When amorphous indium-lanthanum oxide with a cation ratio of In:La = 5:1 is calculated with HISS (remark: a learned potential made the glass; not checked against measurements; larger cells give narrower gaps), the calculated band gap including tail states is 3.32 eV.